Simulation summary

| Crystal | Symmetry | Case | experiment | Method | Remark | Result |
|---|---|---|---|---|---|---|
| IrRh₂Al₃ (101) surface | P4/mmm | d_slab = 11.3 Å | - | PET-MAD-S 1.6 (machine-learned potential) | - | surface energy σ 2.59 J m-2 |
| LaPtPdIn (11-20) surface | R3m | d_slab = 6.9 Å | - | r²SCAN | - | WF 3.49 eV |
| L21 ZrAu₂In | - | neutral Zr on the In site, 32-atom supercell, referenced to the pure elements | - | N12 | doubtful: it includes the strain energy of another functional's geometry | defect formation energy 0.22 eV |
| Ti₂MoGe₂Si₄ | C222 | - | - | PET-OMat-S (machine-learned potential) | without LO-TO splitting | highest optical phonon frequency at Γ 390 cm⁻¹ |
| La₃Y₂Au₃ | Immm | - | - | r²SCAN | - | average volume per atom 28.3 Å³/atom |
| Ti₅SbP₂ | I4/mcm | - | - | WC | - | electronic density of states near the Fermi level (within about 0.4 eV) 0.683 states/eV per atom |
| h-BTO | - | Se on the O site (site 1 of 2), 1 in every 18 substituted | undoped BaTiO3 (tetragonal, P4mm): band gap = 3.2 eV (approximate) | r²SCAN | - | computed largest spacing between adjacent energy levels near the Fermi level 0.927 eV; computed electronic gap between occupied and empty levels 0.927 eV |
| β-NbPt₃ | - | Sn on the Pt site (site 3 of 4), 1 in every 24 substituted | - | HSE | - | electronic density of states near the Fermi level (within about 0.4 eV) 0.376 states/eV per atom |
| Pd₂Te₃ (10-10) surface | P-3m1 | d_slab = 10.6 Å | - | r²SCAN | - | electronic density of states near the Fermi level (within about 0.2 eV) 0.316 states/eV per atom |
| V₃GaO₈ | Cm | Ti on the vanadium site (site 1 of 3), with 11.1% titanium | - | PBE0 | doubtful: the cells may differ in a second way, such as a distortion that only some of them made, so their differences needn't come from the stated change | computed largest spacing between adjacent energy levels near the Fermi level 2.392 eV; computed electronic gap between occupied and empty levels 2.392 eV |
| WAl | Fd-3m | - | - | HSE | - | computed VBM–CBM gap 0.00 eV |
| Sr₂SiCN₄ | C2/m | B on the Si site, 1 in every 4 substituted | - | MS2 | - | total spin magnetic moment of the cell 1 μB; maximum local spin moment 0.345 μB |
| SrAl₄O₇ (strontium dialuminate) | C2/c | Rb on the Sr site, 1 in every 4 substituted | - | r²SCAN | - | energy of substitution 5.54 eV |
| MgIrZn₂ | I4/mmm | Ru on the Ir site, 1 in every 9 substituted | - | PET-OMat-S (machine-learned potential) | - | energy of substitution 0.88 eV |
| Fe₂Co₄CGe₂ | - | thin (101)-oriented layer, approximately 12 Å thick, {111} in cubic notation, with iridium replacing the outermost cobalt | - | GGA-PBEsol | - | magnetic moment per atom 0.33 μB/atom |
| Y6Zn5Sn | C2/m | In substituting for Zn (site 2 of 3), 1 in 10 | - | HSE | - | energy of substitution -0.46 eV |
| HfPt3Se8 | P-3m1 | neutral Pt vacancy (site 2 of 2), 36-atom cell | - | HSE06+D3(BJ) | - | electronic density of states near the Fermi level (within about 0.4 eV) 0.228 states/eV per atom |
| BaZrSn₂O₇ | C2 | - | - | HSE | - | reciprocal of the direction-averaged inverse hole effective mass 2.041 m_e |
| cubic Laves phase HfMo₂ | - | neutral H in an interstitial position, 24-atom host supercell, Hf-rich regime | - | HSE | doubtful: it includes the strain energy of another functional's geometry | defect formation energy -0.33 eV |
| Y8GaTe4S3 | R-3m | neutral N interstitial, 32-atom cell, from the pure elements | - | r²SCAN | - | defect formation energy -1.06 eV |
| Ba₄Ni | Fdd2 | neutral Ba interstitial, supercell of 30 atoms | - | HSE | - | electronic density of states near the Fermi level (within about 0.4 eV) 0.846 states/eV per atom |
| Ag₅Al | Pmmn | neutral vacant Ag site (site 1 of 3), 24-atom host supercell, Al-rich regime | - | r²SCAN | - | defect formation energy 0.79 eV |
| W₂MoVO₈ | Cmm2 | - | - | GGA-PBEsol | - | average volume per atom 10.6 Å³/atom |
| GaAl₅As₃Sb₃ | Pmm2 | Si on the Sb site (site 1 of 3), 1 in every 6 substituted | - | HSE | - | computed largest spacing between adjacent energy levels near the Fermi level 1.042 eV; computed electronic gap between occupied and empty levels 0.000 eV |